Simulation summary

[r²SCAN molecular dynamics] amorphous HfO2 with 6.7 OH per nm², then modified (added HCl: 0.8 per nm²), recoil ejection of Cl from the surface, Cl coordinated to 1 Hf of the surface and sitting 1.27 Å below the top atom, one run after a 6.928 eV kick straight out along the normal, lateral cell area 1.19 nm², 0 K (remark: a learned potential made the glass): rise of the Cl (at 8.7 fs) = 0.53 Å, rise of the Cl (at 17.7 fs) = 1.05 Å, rise of the Cl (at 26.7 fs) = 1.54 Å, rise of the Cl (at 35.7 fs) = 2.01 Å, rise of the Cl (at 46.2 fs) = 2.54 Å, rise of the Cl (at 56.7 fs) = 3.03 Å